the gas-phase ion-pair formation e⁻ + SiBr2I2 → SiBr2I⁺ + I⁻ + e⁻ / CCSD(T)//ωB97X-D3(BJ) (remark: not checked against measurements) / thermodynamic energy threshold E_thr at 0 K: 7.35 eV
a-SiO2, one N2 molecule, at one cell's bottleneck, in a ring of 7 Si and 7 O atoms, centred 2.08 Å from the nearest atom of the undisturbed glass, closest contact N to O 2.65 Å / r2SCAN+rVV10 (remark: a learned potential made the glass) / hop distance over the barrier: 5.2 Å / maximum net displacement of a glass atom in the jump over the barrier: 0.3 Å / ΔE‡ for that one hop from the shallower to the deeper site (coarser settings): 0.70 eV / Em of that single hop from its lower-energy site (coarser settings): 0.89 eV
Cu [Fm-3m], N trapped at a vacancy, vacancies in equilibrium, under 1 bar each of NH3 and H2, if no compound forms / RPBE on rescaled r2SCAN geometries (remark: not checked against measurements) / common logarithm of the equilibrium N-to-host atom ratio in solid solution at 100 °C: -45.3 / common logarithm of the equilibrium N-to-host atom ratio in solid solution at 400 °C: -24.1 / common logarithm of the equilibrium N-to-host atom ratio in solid solution at 800 °C: -14.1
amorphous Ga2O3, O atom (bonded to 3 Ga; 3.01 Å from the defect) at an O vacancy holding one H (charge -1; as H on metal; the missing O was bonded to 3 Ga; nearest metals Ga at 1.6 Å, Ga at 1.6 Å, Ga at 2.1 Å, Ga at 3.3 Å and Ga at 3.4 Å) / LAK on r2SCAN geometries (remark: such values missed their lab check; a learned potential made the glass; metals trap two of the electrons, and in HSE06 such forms are almost never as stable as charge +1) / ¹⁷O quadrupolar coupling constant C_Q: 3.92 MHz
Nb [Im-3m], free-standing wire, 0.99 nm across and running along [111],, 12 atoms per repeat / r2SCAN meta-GGA (remark: the relaxation wasn't fully converged; magnetic here, unlike the bulk, perhaps spuriously; functionals differ widely on its moments) / largest atomic moment, m_max: 0.29 μ_B / minimum local magnetic moment (negative if antiparallel to the largest): -0.08 μ_B / net magnetic moment per 12-atom cell (sum of atomic moments): 1.41 μ_B
clean m-HfO2(-111), Cl atom (bonded to 2 Hf of the surface) of reacted SiCl4 (split into Cl3Si (on Hf and O) and Cl (on Hf)), coverage 0.76 per nm² / r2SCAN on r2SCAN+rVV10 geometries (remark: other products may be lower) / ground-state Bader charge of Cl: -0.72 e / net Bader charge of the core-ionized chlorine atom, core-hole charge included: 0.01 e / extra electrons in the adsorbate's Bader volumes with the core hole relative to the ground state (overestimate of charge transfer): 0.23
an isolated pair of neutral Rb and Pb atoms, lowest electronic state found, the interaction energy over the bare nuclei's repulsion / scalar-relativistic r2SCAN (remark: not checked against measurements; lacks spin-orbit coupling, which matters here) / screening function at an interatomic distance of 1.1 Å: 0.00462 / screening function at an interatomic distance of 1.2 Å: 0.00340 / screening function at an interatomic distance of 1.3 Å: 0.00253 / screening function at an interatomic distance of 1.4 Å: 0.00189 / screening function at an interatomic distance of 1.5 Å: 0.00142 / screening function at an interatomic distance of 1.6 Å: 0.00107
gaseous Sn(acac)2, name: bis(acetylacetonato)tin / ωB97M-V//ωB97X-D3(BJ) (remark: not checked against measurements) / IP_vert: 8.43 eV / adiabatic ionisation energy: 7.53 eV / adiabatic EA: 0.33 eV / negative-ion vertical detachment energy: 0.93 eV
a-InGaZnO (In:Ga:Zn = 1:1:4), O atom (of a hydroxyl; neighbours Zn at 2.01 Å (which has 4 O), In at 2.19 Å (6 O), Zn at 2.28 Å (5 O); H at 0.974 Å; 0.97 Å from the defect) at an O vacancy holding two H (charge +2; as one H on metal and a hydroxyl; the missing O was bonded to 2 Ga and 1 Zn; nearest metals Ga at 1.8 Å, Zn at 1.9 Å, Ga at 2.0 Å, Ga at 3.2 Å and Ga at 3.4 Å) / LAK on r2SCAN geometries (remark: such values missed their lab check; a learned potential made the glass) / ¹⁷O quadrupolar coupling constant C_Q: -5.97 MHz / electric-field-gradient (EFG) asymmetry η: 0.62
In4AsP3 [P-43m], point defect Se(P), an ordered alloy, with the pure elements as reservoirs / HSE06 hybrid DFT (remark: not checked against measurements) / defect formation enthalpy with the Fermi energy at midgap: -0.77 eV / preferred defect charge q with the electron chemical potential at mid-gap: 1 e / formation energy (charge +1, Fermi level at VBM): -1.34 eV
N in place of O at the 180° domain wall on (010) in polar orthorhombic (Pca21) HfO2, with the tetragonal pattern reversed and the polar layers in register, which is locally Pbca, charge -1, defect at (0.25, 0.25, 0.25) of the non-polar parent's cell, 4-fold O site, one defect per 53 Å² of wall, wall moving with oxygen crossing the cation plane / PBEsol on r2SCAN+rVV10 geometries (remark: not checked against measurements) / DW migration barrier, defect-free, same wall area: 0.806 eV
rock-salt TiC [Fm-3m], F migration by the interstitial mechanism, path: the lowest for long-range travel / DFT (PBEsol) (remark: a rival form or path lies close; not checked against measurements) / lowest eigenvalue of the saddle-point elastic dipole tensor relative to the orientation-averaged ground state (positive for lattice expansion): -7.0 eV / middle eigenvalue of ΔP = P_saddle − ⟨P_ground state⟩, with ⟨ ⟩ the average over orientations (positive for lattice expansion): 10.1 eV / maximum eigenvalue of the elastic dipole difference P_saddle − ⟨Pgs⟩, with ⟨ ⟩ the average over orientations (positive = expansive): 11.1 eV